crystal; space group; case; theory; remark; result
ordered W₁.₅Mo₁.₅Al; Pmm2; Si on the Al site (site 1 of 2), 1 in every 8 substituted; rev-vdW-DF2; doubtful: it includes the strain energy of another functional's geometry; ΔE_sub -0.11 eV
Ga₈Cu₄Y; C2/m; neutral C interstitial defect, 26 atoms per supercell; DFT-r2SCAN; -; displacement d_max of the most displaced host atom 0.142 Å
Zn₁₀Cu₂Mg; P-1; neutral Mg-on-Cu antisite, 26-atom supercell, elemental reference states; DFT-PBEsol; -; formation energy 0.73 eV
Nb₂ScB₆; P6/mmm; (10-10) surface plane, t_film = 4.6 Å; DFT-HSE06; -; calculated E_g 0.00 eV
Hf₄SiN₂; Cmcm; Al on the Si site, 1 in every 4 substituted; rev-vdW-DF2; -; mean density of states in a window of roughly ±0.4 eV centred on E_F 0.378 states/eV per atom
AuTaHf; P4/nmm; (100) surface plane, t_film = 5.1 Å; r2SCAN+SOC; doubtful: it includes the strain energy of another functional's geometry; surface energy σ 2.31 J m⁻²
CuNiCoSi; F-43m; neutral Si-on-Ni antisite, 32 atoms per supercell; r2SCAN+rVV10; -; "mean density of states in a window of roughly ±0.4 eV centred on E_F 0.421 states/eV per atom; electron spin polarization in an energy window around E_F -15.86 %; net μ_spin per cell 9.493 μ_B; max. atomic spin moment m_s 1.250 μ_B"
ordered In₀.₃₇₅Ga₀.₆₂₅P₀.₂₅As₀.₇₅; P1; neutral P-site vacancy (site 2 of 2), 32-atom supercell, elemental reference states; r2SCAN+SOC; doubtful: it includes the strain energy of another functional's geometry; formation energy 2.92 eV
MnCrGa; Fmm2; -; vdW-DF-cx; -; mean density of states in a window of roughly ±0.4 eV centred on E_F 0.720 states/eV per atom
GaNi₉Sc₂; P4/mmm; Cu on the Ni site (site 3 of 4), 1 in every 36 substituted; PET-OMat-S (machine-learned potential); -; ΔE_sub 0.05 eV
ordered Mg₀.₅Hg₀.₅S; Cm; -; DFT-HSE06; -; ΔE_f -0.91 eV atom⁻¹
SnCa₂S₄; Ama2; neutral Sn-site vacancy, 28-atom supercell, elemental reference states; DFT-r2SCAN; -; formation energy 3.65 eV
Al₂Ga₄P₄SbAs; Cmmm; -; r2SCAN-L; -; ΔE_f -0.02 eV atom⁻¹
ZrHf₂N; Pnna; -; DFT-r2SCAN; -; mean density of states in a window of roughly ±0.4 eV centred on E_F 0.570 states/eV per atom
ZnMnZr₂; P4/mmm; neutral Zr-on-Zn antisite, 32 atoms per supercell; DFT-PBEsol; -; mean density of states in a window of roughly ±0.4 eV centred on E_F 0.968 states/eV per atom
Y₃LaAs₄; Cmmm; neutral As-site vacancy (next to 2 La and 4 Y), 48-atom supercell, elemental reference states; DFT-r2SCAN; -; formation energy 3.62 eV